{"formula": "KTlS", "sg": "P21/m", "xc": "HSE06", "computed minimum direct band gap [eV]": 2.42, "computed energy gap including spin-orbit interaction [eV]": 2.10, "computed min. direct gap (incl. SOC) [eV]": 2.33}
{"formula": "LaAu2Sn", "sg": "Fm-3m", "xc": "r²SCAN", "ε2 at 0.5 eV excluding the intraband (Drude) term": 49, "ε2 at 0.75 eV excluding the intraband (Drude) term": 44, "ε2 at 1 eV excluding the intraband (Drude) term": 44, "ε2 at 1.25 eV excluding the intraband (Drude) term": 37, "ε2 at 1.5 eV excluding the intraband (Drude) term": 16, "ε2 at 2 eV excluding the intraband (Drude) term": 9.9}
{"formula": "In5Sn4Bi", "sg": "P4/mmm", "xc": "r²SCAN", "N_5s(EF) of In in states/(eV·In atom)": 0.14, "N_5p(EF) of In in states/(eV·In atom)": 0.26, "N_5s(EF) of Sn in states/(eV·Sn atom)": 0.079, "N_5p(EF) of Sn in states/(eV·Sn atom)": 0.45, "N_6s(EF) of Bi in states/(eV·Bi atom)": 0.033, "N_6p(EF) of Bi in states/(eV·Bi atom)": 0.58}
{"formula": "MnGaF5", "sg": "Immm", "xc": "r2SCAN+U", "main component Vzz of the EFG tensor at Mn [×10²¹ V/m²]": -6.98, "Mn-site field-gradient asymmetry parameter": 0.91, "Mn NQCC (absolute value) [MHz]": 55.7, "position of the highest-frequency peak in the manganese NQR spectrum [MHz]": 14.9, "main component Vzz of the EFG tensor at Ga [×10²¹ V/m²]": -2.21, "Ga-site field-gradient asymmetry parameter": 0.86}
{"formula": "MgHfRh2", "sg": "P4/mmm", "xc": "r²SCAN", "D(EF) [per eV per atom]": 0.12}
{"formula": "SrTi2O5", "sg": "C2", "xc": "r²SCAN", "me* along b [mₑ]": 0.67, "CB effective mass me* at 4° from the a* direction [mₑ]": 1.2, "me* at 4° from c [mₑ]": 2.6}
{"formula": "Ti5Rh4Cu", "sg": "P4/mmm", "xc": "r²SCAN", "avg. Bader charge (Ti) [e]": 1.41, "avg. Bader charge (Rh) [e]": -1.48, "avg. Bader charge (Cu) [e]": -1.16}
{"formula": "Sr2Pd6As3", "sg": "P-62m", "xc": "r²SCAN", "bare plasma frequency ωpl [eV]": 2.71, "vF,rms [×10⁵ m/s]": 4.94, "electrical resistivity times electron MFP [×10⁻¹⁶ Ω m²]": 34.1, "smallest intraband plasma frequency [eV]": 2.51, "largest principal value of ωp [eV]": 3.06, "resistivity × MFP along the best axis [×10⁻¹⁶ Ω m²]": 24.1}